[rev-vdW-DF2] inward F diffusion at the C54 TiSi2(131) surface with Si/Ti termination, axes a < b < c, the most weakly bound atom of an adsorbed layer of 9.5 F atoms/nm² (7 per cell), with the others left on the surface, from its most stable site up to 2.15 Å deep to that 2.15 to 4.3 Å deep (remark: not checked against measurements; metastable, as a structure with a displaced host atom lies over 1 eV lower; the saddle leads to a state with a displaced host atom; not the effective barrier, as the route passes a lower minimum that would trap the atom): energy of the saddle point relative to the starting site, without zero-point energy = 1.09 eV
[r2SCAN+rVV10 on rescaled rev-vdW-DF2 geometries] outward P diffusion at ScSi(010) (Sc-terminated), axes c < a < b, 1.7 P atoms/nm², from its most stable site 2.15 to 4.3 Å deep to that on the surface (remark: not checked against measurements; run without spin, though it may be magnetic; the saddle leads to a state with a displaced host atom; not the effective barrier, as the route passes a lower minimum that would trap the atom): energy of the saddle point relative to the starting site, without zero-point energy = 0.85 eV
[BEEF-vdW on rescaled rev-vdW-DF2 geometries] outward diffusion of F at the Si-terminated hexagonal MoSi2(10-11) surface, the most weakly bound atom of an adsorbed layer of 9.8 F atoms/nm² (7 per cell), with the others left on the surface, from its most stable site up to 2.15 Å deep to that on the surface (remark: not checked against measurements; a whole plane shifted sideways, so it may depend on the slab's size; the saddle leads to a state with another adatom moved; not the effective barrier, as the route passes a lower minimum that would trap the atom): energy of the saddle point relative to the starting site, without zero-point energy = 0.05 eV
[rev-vdW-DF2] P out-diffusion at the Al/Sc-terminated Al3Sc(111) surface, P areal density 1.1 nm⁻², from the energetically preferred site 2.15–4.3 Å below the surface to that in the top 2.15 Å (remark: not checked against measurements; a host atom moved far off its site; metastable, as a structure with a displaced host atom lies over 1 eV lower; the saddle leads to a state with a displaced host atom; not the effective barrier, as the route passes a lower minimum that would trap the atom): energy of the saddle point relative to the starting site, without zero-point energy = 0.28 eV
[BEEF-vdW on rescaled rev-vdW-DF2 geometries] outward diffusion of B at the Al-terminated θ-CuAl2(001) surface, 1.4 B atoms/nm², from its most stable site up to 2.15 Å deep to that on the surface (remark: not checked against measurements; the highest saddle may be that of a move along the surface; not the effective barrier, as the route passes a lower minimum that would trap the atom): energy of the saddle point relative to the starting site, without zero-point energy = 0.61 eV
[rev-vdW-DF2] Cl out-diffusion at the Al/Ru-terminated RuAl(110) surface, areal density 1.3 Cl nm⁻², outward hop from the lowest-energy site between 2.15 and 4.3 Å deep to the lowest-energy on-surface site (remark: not checked against measurements; metastable, as a structure with a displaced host atom lies lower; the saddle leads to a state with a displaced host atom; not the effective barrier, as the route passes a lower minimum that would trap the atom): energy of the saddle point relative to the starting site, without zero-point energy = 0.31 eV
[rev-vdW-DF2] outward diffusion of C at the Ni/Si-terminated NiSi(111) surface, axes b < a < c, 1.3 C atoms/nm², from its most stable site 2.15 to 4.3 Å deep to that up to 2.15 Å deep (remark: not checked against measurements; not the effective barrier, as the route passes a lower minimum that would trap the atom): energy of the saddle point relative to the starting site, without zero-point energy = 0.76 eV
[RPBE on rescaled rev-vdW-DF2 geometries] inward hopping of S atoms at the stepped (211) facet of Ir, 1.4 S atoms/nm², from the lowest-energy site within 2.15 Å below the surface to the lowest-energy site at a depth of 2.15–4.3 Å (remark: not checked against measurements; a host atom moved far off its site; the saddle leads to a state with a displaced host atom; not the effective barrier, as the route passes a lower minimum that would trap the atom): energy of the saddle point relative to the starting site, without zero-point energy = 3.05 eV
[rev-vdW-DF2] inward hopping of N atoms at the stepped (211) facet of Rh, 1.4 N atoms/nm², from the lowest-energy site within 2.15 Å below the surface to the lowest-energy site at a depth of 2.15–4.3 Å (remark: not checked against measurements; not the effective barrier, as the route passes a lower minimum that would trap the atom): energy of the saddle point relative to the starting site, without zero-point energy = 2.21 eV
[BEEF-vdW on rescaled rev-vdW-DF2 geometries] outward diffusion of Si at the Nb(110) surface, 1.6 Si atoms/nm², from its most stable site 2.15 to 4.3 Å deep to that on the surface (remark: not checked against measurements; metastable, as a structure with a displaced host atom lies lower; a lower route may have been missed; the saddle leads to a state with a displaced host atom; not the effective barrier, as the route passes a lower minimum that would trap the atom): energy of the saddle point relative to the starting site, without zero-point energy = 1.19 eV
[RPBE on rescaled rev-vdW-DF2 geometries] outward diffusion of O at the Al/Ir-terminated IrAl(110) surface, the most weakly bound atom of an adsorbed layer of 9.8 O atoms/nm² (5 per cell), with the others left on the surface, from its most stable site 2.15 to 4.3 Å deep to that up to 2.15 Å deep (remark: not checked against measurements; a whole plane shifted sideways, so it may depend on the slab's size; metastable, as a structure with a displaced host atom lies lower; a lower minimum on the inner side makes the barrier from there higher; the saddle leads to a state with a displaced host atom; not the effective barrier, as the route passes a lower minimum that would trap the atom): energy of the saddle point relative to the starting site, without zero-point energy = 0.65 eV
[RPBE on rescaled rev-vdW-DF2 geometries] outward S diffusion at Al3Ta(110) (Al-terminated), areal density 1.4 S nm⁻², outward hop from the lowest-energy site between 2.15 and 5 Å deep to the lowest-energy on-surface site (remark: not checked against measurements; metastable, as a structure with a displaced host atom lies over 1 eV lower; the saddle leads to a state with a displaced host atom; not the effective barrier, as the route passes a lower minimum that would trap the atom): energy of the saddle point relative to the starting site, without zero-point energy = 0.68 eV
[rev-vdW-DF2] outward O diffusion at Mo3Si(110) (Si-terminated), O areal density 1.5 nm⁻², from the energetically preferred site 2.15–4.3 Å below the surface to that in the top 2.15 Å (remark: not checked against measurements; not the effective barrier, as the route passes a lower minimum that would trap the atom): energy of the saddle point relative to the starting site, without zero-point energy = 0.51 eV
[rev-vdW-DF2] outward diffusion of F at the Al-terminated γ-TiAl(110) surface, indices of the four-atom cell, the most weakly bound atom of an adsorbed layer of 10.2 F atoms/nm² (7 per cell), with the others left on the surface, from its most stable site up to 2.15 Å deep to that on the surface (remark: not checked against measurements; metastable, as a structure with another adatom moved lies lower; a lower route may have been missed; not the effective barrier, as the route passes a lower minimum that would trap the atom): energy of the saddle point relative to the starting site, without zero-point energy = 0.07 eV